Calculated properties

## Pb5Si3 [Amm2, No. 38]
WC results
calculated Eg: 0.00 eV

## FeAuF6 [R-3, No. 148]
GW (G₀W₀@HSE06) results
calculated Eg: 4.08 eV